DFT results

Mn2RuAuSb2 (space group P-4m2, #115), under uniaxial strain of +3% in the [110] direction, other dimensions fixed; PET-OMat-S (machine-learned potential); energy relative to the unstrained cell: 6.692 meV/atom; uniaxial stress, positive in tension: 3.400 GPa
AlAsSSe3 (space group P1, #1), +0.8% [010] uniaxial strain; PET-MAD-S 1.6 (machine-learned potential); energy relative to the unstrained cell: 0.103 meV/atom; uniaxial stress, positive in tension: 0.159 GPa
Ba5SnS6 (space group C2/m, #12), (100) plane strained biaxially by +3%; GGA-PBEsol; energy relative to the unstrained cell: 11.03 meV/atom; mean in-plane stress, positive in tension: 1.937 GPa
ZnNbF6 (space group Fm-3m, #225), (001) plane strained biaxially by -1%; vdW-DF-C09; energy relative to the unstrained cell: 2.740 meV/atom; mean in-plane stress, positive in tension: -2.861 GPa
GeSi3C3Sn (space group P3m1, #156), under uniaxial strain of -3% in the [0001] direction, other dimensions fixed; r²SCAN (remark: doubtful); energy relative to the unstrained cell: 15.19 meV/atom
21R-SiC, under +2.25% shear between [1-100] and [0001]; PET-OMat-S+D3(BJ) (machine-learned potential); energy relative to the unstrained cell: 2.602 meV/atom; shear stress: 3.639 GPa
Nb15V (space group Cmmm), +6.75% shear strain between [001] and [100]; PET-OMat-S (machine-learned potential); energy relative to the unstrained cell: 2.304 meV/atom; shear stress: 1.145 GPa
BTe3O3F15 (space group P63/m, #176), (0001) plane strained biaxially by +1.5%; PET-OMAD-S+D3(BJ) (machine-learned potential); energy relative to the unstrained cell: 0.624 meV/atom; mean in-plane stress, positive in tension: 0.392 GPa
RuIn3 (space group P42/mnm, #136), +3% (110) biaxial strain, out-of-plane dimension fixed; HSE06 (remark: doubtful: two programs disagree under PBEsol); energy relative to the unstrained cell: 23.96 meV/atom
beta-PbO2, (110) plane strained biaxially by +0.5%; LDA; energy relative to the unstrained cell: 0.656 meV/atom; mean in-plane stress, positive in tension: 1.912 GPa
Zn2GaAl (space group C2/m), +1.2% biaxial strain in the (001) plane; r²SCAN (remark: doubtful); energy relative to the unstrained cell: 2.073 meV/atom
CuInSn6 (space group R-3, #148), under uniaxial strain of -3.6% in the [1-100] direction, other dimensions fixed; r²SCAN (remark: doubtful); energy relative to the unstrained cell: 8.242 meV/atom
Pd4Ag5 (space group C2/m), +1.5% biaxial strain in the (001) plane; PET-MAD-S 1.6 (machine-learned potential); energy relative to the unstrained cell: 3.087 meV/atom; mean in-plane stress, positive in tension: 1.898 GPa
In3Al2Sb3As2 (space group Cm), -2% biaxial strain in the (001) plane; GGA-PBEsol; energy relative to the unstrained cell: 6.609 meV/atom; mean in-plane stress, positive in tension: -1.816 GPa
Sn6Ge5Si (space group P3m1, #156), (0001) plane strained biaxially by -2.4%; SevenNet-l3i5 (machine-learned potential); energy relative to the unstrained cell: 7.469 meV/atom; mean in-plane stress, positive in tension: -1.718 GPa
PuIr3B2 (space group P6/mmm), +0.8% biaxial strain in the (0001) plane; MACE-MPA-0 (machine-learned potential); energy relative to the unstrained cell: 2.202 meV/atom; mean in-plane stress, positive in tension: 3.236 GPa
Li4CuBr5 (space group R3m, #160), under uniaxial strain of +2% in the [11-20] direction, other dimensions fixed; PET-MAD-S 1.6 (machine-learned potential); energy relative to the unstrained cell: 1.185 meV/atom; uniaxial stress, positive in tension: 0.766 GPa
CaZnO2 (space group Pmmn), -2.4% biaxial strain in the (001) plane; rigid-ion Morse (force field); energy relative to the unstrained cell: 11.45 meV/atom; mean in-plane stress, positive in tension: -6.995 GPa
ordered In0.625Al0.125Ga0.25P0.125As0.875 (space group Pm, #6), (100) plane strained biaxially by -3%; PET-MAD-S 1.6 (machine-learned potential); energy relative to the unstrained cell: 17.78 meV/atom; mean in-plane stress, positive in tension: -3.779 GPa
SnGa4S7 (space group Pc), +2% biaxial strain in the (001) plane, other dimensions held; MACE-MPA-0 (machine-learned potential); energy relative to the unstrained cell: 4.512 meV/atom; mean in-plane stress, positive in tension: 1.384 GPa
V3B4 (space group Immm, #71), under uniaxial strain of +3% in the [001] direction, other dimensions fixed; MACE-MPA-0 (machine-learned potential); energy relative to the unstrained cell: 16.29 meV/atom; uniaxial stress, positive in tension: 19.49 GPa
BaGdS2 (space group R-3m, #166), (0001) plane strained biaxially by -2.4%; PET-OMat-S (machine-learned potential); energy relative to the unstrained cell: 8.477 meV/atom; mean in-plane stress, positive in tension: -2.116 GPa
Ti3Te4 (space group R-3, #148), +2% (0001) biaxial strain, out-of-plane dimension fixed; PET-OMat-S (machine-learned potential); energy relative to the unstrained cell: 4.457 meV/atom; mean in-plane stress, positive in tension: 1.170 GPa
Mn2CoInN (space group P4/mmm, #123), (001) plane strained biaxially by +2%; PET-OMat-S (machine-learned potential); energy relative to the unstrained cell: 3.866 meV/atom; mean in-plane stress, positive in tension: 2.140 GPa
L12 Fe3Pt, (111) plane strained biaxially by -0.5%; MACE-MPA-0 (machine-learned potential); energy relative to the unstrained cell: 0.653 meV/atom; mean in-plane stress, positive in tension: -1.611 GPa
ordered Sc0.75In0.25N (space group Pm-3m, #221), (001) plane strained biaxially by +1%; PET-OMat-S (machine-learned potential); energy relative to the unstrained cell: 2.594 meV/atom; mean in-plane stress, positive in tension: 3.431 GPa
SrSiO3 (space group Pm-3m), -1.5% biaxial strain in the (001) plane; rSCAN; energy relative to the unstrained cell: 5.576 meV/atom; mean in-plane stress, positive in tension: -5.957 GPa
ZnAl2Se4 (space group R-3m, #166), (0001) plane strained biaxially by +1%; MACE-MPA-0+D3(BJ) (machine-learned potential); energy relative to the unstrained cell: 1.680 meV/atom; mean in-plane stress, positive in tension: 1.146 GPa
Ta4Pt5Pd (space group P4/mmm, #123), +4.5% [100] uniaxial strain; PBEsol+SOC (remark: doubtful); energy relative to the unstrained cell: 25.81 meV/atom
Pd2Cu13 (space group P-1, #2), (001) plane strained biaxially by +3%; GFN1-xTB (tight binding); energy relative to the unstrained cell: 4.948 meV/atom; mean in-plane stress, positive in tension: 1.767 GPa
NbPdSi (space group Pnma), +2.4% biaxial strain in the (010) plane; PET-OMAD-S (machine-learned potential); energy relative to the unstrained cell: 9.639 meV/atom; mean in-plane stress, positive in tension: 5.152 GPa
ordered Pd2In0.5Ga2.5 (space group Cm, #8), under +2.25% shear between [010] and [100]; PET-OMat-S (machine-learned potential); energy relative to the unstrained cell: 0.765 meV/atom; shear stress: 0.639 GPa